amorphous SiO2 with 4.1 OH per nm², band of the symmetric Si-Cl stretch of Cl bonded to Si (mixed with the skeletal bend at SiH bonded to two Cl and O; one mode per cell) at the reacting site before the step O-SiHCl2* + H2O → O-SiHCl(OH)* + HCl (earlier: SiHCl3 binds at O-H and loses Cl as HCl), 1.5 nm² cell by DFT (PBEsol) (remark: not checked against measurements; one small patch, and a learned potential made the glass; less sure, as it couples to atoms that were held; rough, from few k-points) => infrared band strength per cell, summed over the two in-plane axes 100 km/mol
Pca2_1 HfO2 (001) slab in vacuum (3 cation layers), without surface passivation, polar axis along [001] by r2SCAN on r2SCAN+rVV10 geometries (remark: not checked against measurements) => polymorph energy of the bulk from which the slab was cut, measured from the monoclinic (P21/c) bulk 61.7 meV per cation
the gas-phase ion-pair formation e⁻ + CrCl → Cr⁺ + Cl⁻ + e⁻ by r2SCAN-D4//ωB97X-D3(BJ) (remark: not checked against measurements) => minimum energy thermochemically required for the reaction at 0 K 7.64 eV
Si2H6(a) → SiH3SiH2(a) + H(a) on the Cu(111) facet by rev-vdW-DF2 (remark: it probably has a faster way to split) => TS Si···H distance (bond cleavage) 2.06 Å, imaginary frequency of the transition state (magnitude, rigid slab) 533 cm^-1, net Bader charge of the adsorbate at the transition state -0.02 e, ZPVE correction to the forward barrier height -0.09 eV
am-InGaZnO4, O atom (bonded to 2 In and 1 Ga; 2.87 Å from the defect) at an O vacancy holding one H (charge -1; as H on metal; the missing O was bonded to 1 In and 2 Ga; nearest metals Ga at 1.5 Å, Zn at 1.6 Å, Zn at 2.3 Å, Ga at 2.5 Å and Ga at 3.0 Å) by DFT (r2SCAN) (remark: not checked against measurements; a learned potential made the glass; metals trap two of the electrons, and in HSE06 such forms are almost never as stable as charge +1; without the cell's charged background, about 0.2 eV higher per unit of positive charge; with the core hole its sign may differ) => initial-state O 1s core-level binding energy shift relative to the O average in the defect-free film -0.17 eV, O 1s BE shift (initial state only, same atom, defective minus pristine) -0.36 eV
adsorbed MoOF2 on Mo(110) by rev-vdW-DF2 (remark: some starts fell apart, so it may be short-lived) => ZPE change on adsorption 0.03 eV, net charge of the adsorbed species by Bader analysis -1.22 e, ΔΦ_ads at an area of 1.12 nm² per adsorbate 0.45 eV, highest harmonic vibrational frequency of the adsorbate 594 cm^-1
bare W(110), C atom (bonded to H and 2 C, and to W of the surface; C-C 1.43 to 1.47 Å, C-surface W 2.20 Å; one of 3 alike) of intact adsorbed benzene, coverage 0.88 per nm² by r2SCAN ΔSCF on r2SCAN+rVV10 geometries (remark: not checked against measurements) => core-level C 1s binding-energy shift (relative to C bonded to H and 2 C in gaseous C6H6, after adding the adsorbate-free surface's work function) -1.57 eV, initial-state part of the C 1s shift (relative to C bonded to H and 2 C in gaseous C6H6, after adding the adsorbate-free surface's work function) 1.27 eV, final-state (screening) part of the C 1s shift (relative to C bonded to H and 2 C in gaseous C6H6, after adding the adsorbate-free surface's work function) -2.84 eV
clean Ag(111) surface after uptake of 10.4 Cl atoms/nm², 0.86 nm² supercell by RPBE//r2SCAN+rVV10 (remark: a rebuilt layer, which a real surface needn't reach; r2SCAN+rVV10 missed its lab check on level shifts) => electron work function 5.43 eV, change in surface work function compared with the surface before modification 1.17 eV
a-InGaZnO (In:Ga:Zn = 5:1:3), In atom (bonded to 4 O at 2.02 to 2.18 Å), sample 3, generated by quenching, no defect introduced by r2SCAN with semicore states (remark: such values missed their lab check, which had only other elements; a learned potential made the glass) => QCC C_Q for In-115 -308 MHz
hexagonal GeO2, substitutional phosphorus impurity at the germanium site, lowest-energy configuration for each charge state by DD-r2SCAN (remark: not checked against measurements) => lowest principal value of the force dipole tensor at defect charge q = +1, Fermi level at the top of the valence band (positive when it dilates the crystal) -3.9 eV, intermediate principal value of the elastic dipole tensor (positive = expansive) for charge state +1, Fermi level at the VBM -3.0 eV, largest eigenvalue of the defect force-dipole tensor at charge +1, with the Fermi level at the valence band edge (positive when the defect expands the lattice) -1.3 eV
the aqueous equilibrium [WO2(OH)2(H2O)2] + C3H6O3 ⇌ [WO(C3H4O3)(OH)2(H2O)] + 2 H2O, ligand, in any protonation state: L-lactate by LC-ωPBE-D3(BJ)/SMD//B3LYP-D4 with no outer waters (remark: not checked against measurements, and ωB97M-V/SMD's mean absolute error on binding constants is 8.1 log units) => common logarithm of the reaction equilibrium constant at 25 °C 5.5
gas-phase fragmentation of the HfFCl⁻ anion to Cl⁻ and neutral HfF by ωB97M-V//ωB97X-D3(BJ) (remark: not checked against measurements) => dissociation energy D_0 2.54 eV
the reaction SiBrI2* → SiI2* + Br* on Si-terminated C54-TiSi2(111) by optB88-vdW//rev-vdW-DF2 (remark: the same calculation in rev-vdW-DF2 missed its lab check) => ETS − EIS, with the adsorbed reactant as initial state 0.15 eV
4H-SiC in P63mc, complex formed by an oxygen interstitial and a fluorine interstitial, lowest-energy configuration for each charge state by hybrid DFT (HSE06) (remark: not checked against measurements) => ΔE_form at ε_vol = -1.5% (hydrostatic), q = +1, EF at VBM 363 meV, ΔE_form at ε_vol = +1.5% (hydrostatic), q = +1, EF at VBM -350 meV, change in defect formation energy at -2% biaxial strain in the (001) plane for charge state +1, with the Fermi level at the VBM 931 meV, change in defect formation energy at +2% biaxial strain in the (001) plane for charge state +1, with the Fermi level at the VBM -699 meV, strain-induced shift in formation energy for the lowest-energy defect orientation, uniaxial stress along [100], -1% strain, q = +1, EF = E_VBM 173 meV, strain-induced shift in formation energy for the lowest-energy defect orientation, uniaxial stress along [100], +1% strain, q = +1, EF = E_VBM -153 meV
diamond cubic Si in Fd-3m, complex formed by a chlorine interstitial and a substitutional antimony atom, total magnetic moment 1 μB for q = +1 and 0 μB for q = 0, metastable configuration at q = +1 by HISS (remark: it has rearranged away from the named sites; one charge is never the lowest (negative U); the pair isn't bound at some charges) => mass-weighted atomic displacement between the relaxed +1 and 0 charge states 6.97 amu^½ Å, largest single-atom relaxation between charge states +1 and 0 1.03 Å
gaseous AlH2(NH2), name: amidodihydridoaluminium by binary-encounter-Bethe (BEB) theory on Hartree-Fock orbitals with an ωB97M-V threshold (remark: not checked against measurements) => 100 eV total electron ionisation (EI) cross-section 6.11 Å², 200 eV total electron ionisation (EI) cross-section 4.66 Å², 500 eV total electron ionisation (EI) cross-section 2.65 Å², 1000 eV total electron ionisation (EI) cross-section 1.59 Å²
hexagonal Ru in P63/mmc, (11-22)[11-2-3] shear loading, all other σij = 0 by DFT (r2SCAN) => strain normal to the shear plane at 1.4% shear strain 0.0 %, strain normal to the shear plane at 3.5% shear strain 0.2 %, strain normal to the shear plane at 7% shear strain 0.6 %, strain normal to the shear plane at 10.5% shear strain 1.3 %, strain normal to the shear plane at 14% shear strain 2.3 %, strain normal to the shear plane at 17.5% shear strain 3.5 %
am-Ga2O3, O atom (of a hydroxyl; neighbours Ga at 1.78 Å (which has 4 O); H at 0.978 Å; 0.98 Å from the defect) at interstitial H (charge -1; as a hydroxyl; nearest metals Ga at 2.4 Å, Ga at 2.7 Å, Ga at 2.8 Å, Ga at 2.9 Å and Ga at 3.1 Å) by DFT (r2SCAN) (remark: not checked against measurements; a learned potential made the glass; metals trap two of the electrons, and in HSE06 such forms are almost never as stable as charge +1; without the cell's charged background, about 0.2 eV higher per unit of positive charge; with the core hole its sign may differ) => initial-state O 1s core-level binding energy shift relative to the O average in the defect-free film -0.55 eV, O 1s BE shift (initial state only, same atom, defective minus pristine) -0.68 eV
C2H4* → 2 CH2* on Si-terminated Mo3Si(110) by harmonic transition-state theory on RPBE//rev-vdW-DF2 => log10(k1/s⁻¹), forward step, T = 200 °C 2.5, log10(k1/s⁻¹), forward step, T = 300 °C 4.3, log10(k1/s⁻¹), forward step, T = 400 °C 5.6, lg(k_rev/s⁻¹) at 300 °C, site-normalised, unit coverages 6.3, log10 of the reaction probability per incident gas molecule at 300 °C -11.5
gaseous Zr(allyl)(NMe2)3 by PBE0-D3(BJ) => shortest Zr-C bond length (center to ligand) 2.448 Å, longest Zr–C distance from central atom to ligand 2.528 Å, shortest Zr-N bond length (center to ligand) 2.045 Å, longest Zr–N distance from central atom to ligand 2.061 Å, IAO partial charge of the central Zr atom 1.34 e, Bader charge of the central Zr atom 2.31 e
unsaturated As bond with As, Ga and In back-bonds, one each, near the interface of Al2O3 on As-terminated In0.5Ga0.5As(001), 1.4 Å into the In0.5Ga0.5As from interface 2, the lower As-terminated (001) face of In0.5Ga0.5As against Al2O3, total charge 0, reaction: As-H → bare As + H in a nearby bond by HISS (remark: one path at one site in one model; the bonds that change differ from those named; not checked against measurements) => energy of the transition state relative to the neutral passivated site alone 1.18 eV, energy of the final state relative to the neutral passivated site alone -0.48 eV
cubic Pd in Fm-3m, bound vacancy–nitrogen pair, N coordination: 5 Pd, incl. E_f(vacancy), N source: NH3, H2 released by r2SCAN+rVV10 on rescaled r2SCAN geometries (remark: not checked against measurements; run without spin, though r2SCAN would give the crystal moments) => solution energy E_sol excluding zero-point energy 3.19 eV, zero-point-corrected dissolution energy (zero-point term from r²SCAN) 2.76 eV
a-InGaZnO (In:Ga:Zn = 1:1:4), Zn atom (bonded to 4 O; 3.97 Å from the defect) at interstitial H (charge +1; as a hydroxyl; nearest metals Zn at 2.5 Å, Zn at 2.5 Å, Zn at 2.6 Å, Zn at 2.7 Å and Ga at 3.2 Å) by LAK on r2SCAN geometries (remark: such values missed their lab check; a learned potential made the glass) => ⁶⁷Zn quadrupole coupling constant (C_Q) -19.8 MHz
Cl on O's site in a stack of amorphous HfO2 and amorphous SiO2 between TiN(001) electrodes with 1.7 more O per nm², interface 1 (with the amorphous HfO2), 2.4 Å from the electrode's outermost plane, site with 2 Hf + 1 Ti neighbours, 8.6×10¹³ per cm² by hybrid DFT (HSE06) (remark: one site in one model; includes a wider rearrangement of the stack; only its sign was checked against measurements) => change in n-type Schottky barrier height, ΔSBH_n (positive with rising EWF) -0.29 eV